Calculated properties

PBEsol run on MgTi3 [P63/mmc, hexagonal] finished: density = 4.00 g/cm³, energy above competing phases = 173 meV/atom, states at Fermi level = 1.75 per eV per atom
r²SCAN+rVV10 run on Ba3Sn2 [P4/mbm], (001) surface finished: work function = 2.4 eV